rev-vdW-DF2 gives outward diffusion of N at the Pt(111) surface (the most weakly bound atom of an adsorbed layer of 10.6 N atoms/nm² (5 per cell), with the others left on the surface, from its most stable site 2.15 to 4.3 Å deep to that up to 2.15 Å deep) (remark: not checked against measurements) an overall barrier (without zero-point energy) of 1.77 eV, a zero-point correction to the barrier of -0.06 eV and a rate prefactor (300 °C) of 1.2e+13 s⁻¹.
r²SCAN ΔSCF on HSE06 geometries predicts that a Si atom (bonded to 2 O at 1.63 to 1.66 Å and 2 Si at 2.37 to 2.43 Å; 3.8 Å from the defect's centre; 2.1 Å into the Si from the interface) at a Si vacancy (charge 0; 2.1 Å into the Si from the interface) in a stack of SiO2 on silicon(001) strained 1.5% in biaxial tension (remark: atoms' shifts narrowly missed their lab check; one small model of the interface; atoms move off their sites; the frozen core made Si's shifts 12% too large in test molecules) has a core-level Si 2p binding-energy shift (relative to the mean line inside the Si without the defect) of 1.66 eV.
PBEsol ΔSCF on r²SCAN+rVV10 geometries predicts that a surface Al atom (bonded to F and 4 O, and to O of the adsorbate; 1.8 Å below the adsorbate-free surface's top heavy atom) beside intact adsorbed W(CO)6 on non-crystalline Al2O3 carrying 7.2 fluorine atoms per nm² of surface (coverage 0.90 per nm²) (remark: its lab check passed, but had no case like this; one small patch, and a learned potential made the glass; the surface is metastable, as it has a lower form; its calibration, in a metal, may not carry over) has a core-level Al 2p3/2 binding energy (from the vacuum level of the adsorbate-free surface, calibrated to one measured line) of 81.60 eV.
LC-ωPBE-D3(BJ)/SMD//B3LYP-D4 predicts that HO2⁻-induced In–O scission in In(OH)2(H2O)-OIn(OH)2(H2O) (a cluster mimicking In2O3) in aqueous medium via a pathway that preserves the reagent's O–O bond (3 further explicit waters, etchant at 1 mol/L, a path on which the metal first binds the new group) (remark: this method missed its lab check; in ωB97M-V/SMD it lies below a neighboring minimum, so is no barrier from that side; includes the metal's uptake of water; the metal may hold too few waters; forms with a further bridge, which can be much lower, were left out) has a Gibbs energy of the second transition state relative to the separated reactants (H transfer, 25 °C) of -66.0 kJ/mol.
optB88-vdW on rev-vdW-DF2 geometries predicts that an ordered monolayer of the phosphonic acid C10H6F17O3P (R-PO(OH)2 → RPO3H* + ½ H2, R = 1H,1H,2H,2H-perfluorodecyl) on bare Co(0001) (3.17 molecules per nm², 1 per cell) (remark: not checked against measurements) has a reaction energy per molecule (from the uncoated surface and the gas, negative if favourable) of -2.89 eV.
DFT (PBEsol) gives the band of the Si-O stretch of OH bonded to Si (mixed with the antisymmetric Si-O stretch of OH bonded to Si; bend of OH bonded to Si; the higher in wavenumber of 2 such; one mode per cell) on amorphous SiO2 with 4.1 OH per nm² (1.5 nm² cell) (remark: one small patch, and a learned potential made the glass) a mean length of the stretching bonds of 1.600 Å.
RPBE on r²SCAN geometries predicts that V at an Ta site in a-Ta40W35Si25 (mean over sites) (remark: not checked against measurements; a learned potential made the glass; only 2 sites gave a value; sites were chosen for an easy hop of the host's atom) has a binding energy to a neighbouring Ta vacancy (positive if they attract) of -0.19 eV, a barrier to hop into a neighbouring Ta vacancy of 0.73 eV and an activation energy of the vacancy hop relative to Ta's own (barrier difference less binding) of 0.09 eV.
r²SCAN+rVV10 gives the short-circuited Zr/wz-ZnO/Zr heterostructure with all layers (0001)-oriented (8 cation planes thick, hcp Zr strained to fit the film, single domain) (remark: not checked against measurements; an interface reacted; a band edge is near the Fermi level in r2SCAN+rVV10, so carriers may spill into the film) an out-of-plane polarization in the film's middle as a share of the bulk's of 100 %.
PBEsol ΔSCF on r²SCAN+rVV10 geometries predicts that a Co atom (bonded to 5 C and Co) of intact adsorbed dicobalt hexacarbonyl tert-butylacetylene on bare NiSi(010), in the setting Pnma, whose b is the shortest axis (coverage 0.44 per nm²) (remark: its lab check passed, but had no case like this; the thin slab distorts; the surface is metastable, as it has a lower form; partly dissociated, with a bond stretched by over 18%; its calibration, in a metal, may not carry over; a bond of the surface opens; less sure for a transition metal in a compound) has a core-level Co 2p3/2 binding energy (from the Fermi level, calibrated to one measured line) of 779.38 eV.
G0W0@ωB97X-D3(BJ)//ωB97X-D3(BJ) gives gaseous SiMe2(OEt) (name: ethoxodimethylsilicon) (remark: not checked against measurements) a binding energy of occupied level 1 (counted from the highest, with levels of like energy grouped) of 7.5 eV, a binding energy of occupied level 2 (counted from the highest, with levels of like energy grouped) of 10.5 eV, a binding energy of occupied level 3 (counted from the highest, with levels of like energy grouped) of 10.7 eV, a binding energy of occupied level 4 (counted from the highest, with levels of like energy grouped) of 11.0 eV, a binding energy of occupied level 5 (counted from the highest, with levels of like energy grouped) of 11.3 eV and a binding energy of occupied level 6 (counted from the highest, with levels of like energy grouped) of 11.7 eV.
HSE06-D3(BJ)//r²SCAN+rVV10 predicts that the etch step CH2F2(g) → CH2F (on 1 O and 1 Zn) + F (on 1 Zn), with the surface's Zn-O formed, and Zn-O parted (CH2F2 breaking its C-F bond) on bare wz-ZnO(10-10) slab (1.34 nm² cell) (remark: not checked against measurements) has an activation barrier (from the adsorbed state) of 1.66 eV, a transition-state energy (relative to the separated reactants) of 1.10 eV and a reverse barrier of 2.58 eV.
r²SCAN ΔSCF gives a Zn atom (with a share of the trapped electrons; neighbours O at 1.90, 2.05 and 2.19 Å; nearest metal Zn at 2.41 Å; 4.21 Å from the defect) at interstitial H (charge -1; as a hydroxyl; nearest metals Zn at 2.6 Å, Zn at 2.6 Å, Zn at 2.6 Å, Ga at 2.6 Å and Zn at 2.8 Å) in amorphous In-Ga-Zn oxide (In:Ga:Zn = 1:3:6) (remark: not checked against measurements; a learned potential made the glass; it may ionize in a larger cell; metals trap two of the electrons, and in HSE06 such forms are almost never as stable as charge +1; includes a lasting rearrangement of the glass; without the cell's charged background, about 0.2 eV higher per unit of positive charge) a core-level Zn 2p binding-energy shift (relative to its element's mean in the defect-free film) of -0.29 eV.